Computed values

| crystal | space group | system | functional | remark | result |
|---|---|---|---|---|---|
| In3Pt2PdU3 | P-6 | - | DFT-PBEsol | - | formation energy per atom -0.27 eV/atom |
| Hf6CuZn5 | Immm | (001) surface, 6.9 Å film | DFT-HSE06 | - | computed VBM–CBM gap 0.00 eV |
| Mg2Si | Fm-3m | S substituting for Si, 1 in 16 | DFT-r2SCAN | - | lattice constant a 6.333 angstrom; doped-site bond distance d_avg, averaged over the 8 nearest neighbours 2.834 angstrom; relative change in volume per atom -0.224 % |
| Al2Ta | Pnma | Mn_{Ta}, 1/8 substitution | DFT-PBEsol | - | DOS within ~0.4 eV of E_F 0.408 states/eV per atom; spin polarisation in the vicinity of the Fermi level -4.78 %; total spin magnetic moment of the cell 2.536 μ_B; maximum local spin moment 2.504 μ_B |
| InBi2O4F(010) surface | C2/m | 6.8 Å thick film | r²SCAN+D3(BJ) | - | E_vac − E_VBM 6.17 eV |
| Ni3Ti4 | R-3 | W_{Ti} (site 1 of 3), 1/16 substitution | r²SCAN+rVV10 | - | substitutional energy -0.42 eV |
| ZrRh8Sb2 | Immm | (001) surface, 6.1 Å film | DFT-HSE06 | - | DOS within ~0.2 eV of E_F 0.759 states/eV per atom |
| CaCs2I4 | I4/mmm | - | DFT-HSE06 | - | computed VBM–CBM gap 4.75 eV |
| HfPtSe3Te | Cm | sheet, 2 layers | HISS | - | computed minimum direct band gap 0.855 eV |
| Sn3Mg4Ba2Sb | P-4m2 | neutral Sb_{Mg} (site 1 of 3), 40-site supercell, all Δμ = 0 relative to the elemental phases | DFT-HSE06 | doubtful: it includes the strain energy of another functional's geometry | E_form 1.04 eV |
| Ga2NiBa | Cmcm | Cu_{Ni}, 1/8 substitution | DFT-HSE06 | - | DOS within ~0.4 eV of E_F 0.427 states/eV per atom |
| Co2SmB2(101) surface | I4/mmm | 6.6 Å thick film | DFT-PBEsol | - | work function φ 4.63 eV |
| Ag4SiSe4(010) surface | Cm | 8.8 Å thick film | DFT-PBEsol | - | computed minimum direct band gap 0.407 eV |
| CuBaO2 | P3_121 | neutral He_{i}, 36-site supercell, all Δμ = 0 relative to the elemental phases | DFT-PBEsol | - | E_form 0.59 eV |
| Ba5Sb4(001) surface | Cmce | 18.0 Å thick film | DFT-r2SCAN | - | computed VBM–CBM gap 0.79 eV |
| MnAl5 | P21/m | neutral Al vacancy (site 4 of 4), 36-atom cell | DFT-HSE06 | - | DOS within ~0.4 eV of E_F 0.317 states/eV per atom; spin polarisation in the vicinity of the Fermi level -10.36 %; total spin magnetic moment of the cell 15.57 μ_B; maximum local spin moment 3.334 μ_B |
| Ni4Sc3Y | R-3m | neutral V_{Y}, 32-site supercell, all Δμ = 0 relative to the elemental phases | DFT-HSE06 | doubtful: it includes the strain energy of another functional's geometry | E_form 2.99 eV |
| YPtPdIn | P63mc | neutral Pd interstitial, 32-atom cell | DFT-PBEsol | - | DOS within ~0.4 eV of E_F 0.499 states/eV per atom |
| HPN2 | P212121 | - | DFT-PBEsol | - | V/N 9.6 Å^3/atom |
| SrBaSO | I-4m2 | - | r²SCAN+rVV10 | - | direction-averaged hole mass m_h (harmonic mean) 0.702 mₑ |
| Ti6CrGa5 | Immm | (001) surface, 12.0 Å film | DFT (LDA) | - | DOS within ~0.2 eV of E_F 1.056 states/eV per atom |
| Mg3ScZn8 | P3m1 | neutral Mg-on-Zn antisite (site 2 of 4), 36-atom cell | DFT-r2SCAN | - | average displacement of first-nearest-neighbor atoms away from the defect site 0.052 angstrom; maximum displacement of a host atom from its unrelaxed position 0.075 angstrom |
| Zn4Y3Mg | R-3m | - | DFT (LDA) | - | DOS within ~0.4 eV of E_F 0.645 states/eV per atom |
| NiTaGe(010) surface | Pnma | 7.5 Å thick film | SG4 | - | computed VBM–CBM gap 0.00 eV |
| CdAs4 | P2_1/c | Ge_{As} (4-fold site), 1/24 substitution | DFT-HSE06 | - | DOS within ~0.4 eV of E_F 0.119 states/eV per atom |
| Ag6La2Ca(10-10) surface | P6/mmm | 7.1 Å thick film | DFT-r2SCAN | - | mean NN distance 2.910 angstrom; slab thickness between the outermost nuclei 4.891 angstrom; minimum nearest-neighbour distance 2.765 angstrom |
| AlGa2Sb3 | Cm | neutral V_{Sb} (next to 2 Al and 2 Ga), 36-site supercell, all Δμ = 0 relative to the elemental phases | r²SCAN+D3(BJ)+SOC | doubtful: it includes the strain energy of another functional's geometry | E_form 3.56 eV |
| VNi2Al3 | P4/mmm | - | WC | doubtful: it includes the strain energy of another functional's geometry | formation energy per atom -0.52 eV/atom |
| Mo2C | P-31m | Nb_{Mo}, 1/18 substitution | rVV10 | - | DOS within ~0.4 eV of E_F 0.623 states/eV per atom |
| GaIn3Te4(11-20) surface | R-3m | 4.3 Å thick film | DFT-PBEsol | - | E_vac − E_VBM 5.12 eV |
| NiSrGe2 | R-3m | - | DFT (LDA) | - | DOS within ~0.2 eV of E_F 0.335 states/eV per atom; average Fermi velocity 6.558 10⁵ m/s |
| Ag2Ta3 | - | (110) slab, about 7 Å thick, with copper in place of the outermost silver | DFT-PBEsol | - | computed VBM–CBM gap 0.00 eV |